rhombohedral Ca2NF (space group R-3m) was studied in r2SCAN meta-GGA, where its cell volume per atom equals 15.3 Å3/atom.

Within r2SCAN meta-GGA, the (001) surface of Ti2CrRh (space group P4/mmm) is found to have an electron work function of 3.92 eV.

cubic Co-Ga-Al compound Co2GaAl (space group Fm-3m) was studied in r2SCAN meta-GGA, where its cell volume per atom equals 11.5 Å3/atom.

Within r2SCAN meta-GGA, CaV2O6 (space group C2/m) is found to have a theoretical bandgap of 3.19 eV.

monoclinic CuC2H3PO3·H2O (space group P21/c) was studied in r2SCAN+U+rVV10, where its shear modulus of elasticity equals 11 GPa and its modulus of elasticity in tension equals 29 GPa.

The (001) surface of Mn2Rh (space group Cmcm) was studied in r2SCAN meta-GGA, where its electron work function equals 4.20 eV.

Within AFQMC on cohesion (with the RPA's size correction), fluorite CdF2 (space group Fm-3m) is found to have an AFQMC atomization energy per atom of 3.43 eV atom⁻¹ and a relative correlation contribution to the cohesive energy of 31.6 %. Experimentally, CdF2 (Fm-3m) has a cohesive energy of 3.32 eV per atom (heats of formation).

tetragonal CuRh2O4 (copper rhodium oxide) (space group I41/amd) was studied in r2SCAN meta-GGA, where its volumetric mass density equals 7.27 g/cm³, its E_compound − E_competing phases equals 19 meV/atom, its crystal binding energy relative to isolated atoms equals 4.59 eV atom⁻¹ and its Fermi-level density of states equals 0.33 per eV per atom.

chalcopyrite ZnSiP2 (space group I-42d) was studied in the relaxation of a second structure type (r2SCAN), where its DFT Eg(α-NaFeO2 type) − Eg(original phase) equals -1.56 eV and its ΔV/V0 (original phase → α-NaFeO2 type) equals -17.8 %.

Within r2SCAN meta-GGA, orthorhombic Tl2LaBr5 (thallium lanthanum bromide) (space group Pnma) is found to have a volumetric mass density of 5.88 g/cm³, an E_compound − E_competing phases of -35 meV/atom and a crystal binding energy relative to isolated atoms of 3.52 eV atom⁻¹. In experiments on Tl2LaBr5 (Pnma), the density is 5.9 g/cm³ (single crystal, 5% Ce-doped).

Within r2SCAN meta-GGA, trigonal Li2CeAs2 (lithium cerium arsenide) (space group P-3m1) is found to have a formation energy of -1.15 eV atom⁻¹.

Ba2ZnTeO6 (space group Fm-3m) was studied in r2SCAN meta-GGA, where its cell volume per atom equals 13.5 Å3/atom.

cubic AgPF6 (space group Fm-3m) was studied in r2SCAN+rVV10, where its volumetric mass density equals 3.17 g/cm³, its E_compound − E_competing phases equals 58 meV/atom and its crystal binding energy relative to isolated atoms equals 3.92 eV atom⁻¹.

orthorhombic Sr-In-Al compound SrInAl (space group Pnma) was studied in r2SCAN meta-GGA, where its cell volume per atom equals 27.4 Å3/atom.

PdSe2 (space group C2/c) was studied in r2SCAN meta-GGA, where its upper edge of the occupied d band equals -1.37 eV.

A (010) slab of monoclinic NdMg2FeO6 (neodymium magnesium iron oxide) (space group Pc) was studied in r2SCAN meta-GGA (remark: 4f levels left out), where its ionization potential equals 6.04 eV.

the tetragonal ZnBeGe2N4(110) surface (space group I-4) was studied in r2SCAN meta-GGA, where its surface energy γ equals 2.07 J/m².

Within r2SCAN meta-GGA, rhombohedral CoNiSi4 (cobalt nickel silicide) (space group R-3m) is found to have a net spin moment of 0.00 μB/atom.

Within r2SCAN meta-GGA, cubic Cs2PtH6 (cesium platinum hydride) (space group Fm-3m) is found to have a formation energy of -0.48 eV atom⁻¹.

orthorhombic Ba2MgTe3 (barium magnesium telluride) (space group Pnma) (compare: mixture) was studied in PBEsol against the same mixture relaxed again, where its energy above the competing phase assemblage at the GGA-PBEsol level equals -15 meV/atom.

cubic Sc-Ni-Au compound ScNi4Au (space group F-43m) was studied in r2SCAN meta-GGA, where its shear modulus of elasticity equals 85 GPa and its modulus of elasticity in tension equals 221 GPa.

Within G0W0 with the Bethe-Salpeter equation (from r2SCAN), monoclinic C16H10N2 (space group P21/c) (remark: estimated for the indirect exciton, with the direct one at 1.97 eV) is found to have a theoretical optical band gap (G0W0-BSE) of 1.85 eV.

Within the RPA on formation and cohesion (on r2SCAN's orbitals), cubic Ti-Ir-Ga compound Ti6IrGa (space group Pm-3) is found to have an E_coh (RPA) of 5.06 eV atom⁻¹.

Within r2SCAN meta-GGA, tetragonal CaCu2O4 (calcium copper oxide) (space group I41/a) is found to have a shear modulus of elasticity of 60 GPa and a modulus of elasticity in tension of 156 GPa.

Within r2SCAN meta-GGA, triclinic Ni8GeSi7 (space group P-1) is found to have a volumetric mass density of 6.35 g/cm³, an E_compound − E_competing phases of 12 meV/atom, a crystal binding energy relative to isolated atoms of 5.06 eV atom⁻¹ and a Fermi-level density of states of 0.26 per eV per atom.

Within r2SCAN meta-GGA, the monoclinic Ge(SeO3)2(011) surface (space group P21/c) is found to have an ionization potential of 7.36 eV.

cubic Y-Rh compound YRh2 (space group Fd-3m) was studied in r2SCAN meta-GGA, where its theoretical bandgap equals 0.00 eV.

cubic In4SbAs3 (space group P-43m) was studied in r2SCAN+rVV10, where its cell volume per atom equals 29.7 Å3/atom.

Within r2SCAN meta-GGA, L12 TaCo3 is found to have a net spin moment of 0.46 μB/atom.

tetragonal Mg5Au4Ge (magnesium gold germanide) (space group P4/mmm) was studied in r2SCAN meta-GGA, where its net spin moment equals 0.00 μB/atom.

Within r2SCAN+U, tetragonal Gd2Mo2O7 (gadolinium molybdenum oxide) (space group I41/a) is found to have a formation energy of -2.91 eV atom⁻¹.

monoclinic Zr2TiN2 (zirconium titanium nitride) (space group C2/m) was studied in the RPA on the bulk modulus (on r2SCAN's orbitals), where its bulk modulus in the random-phase approximation equals 204 GPa.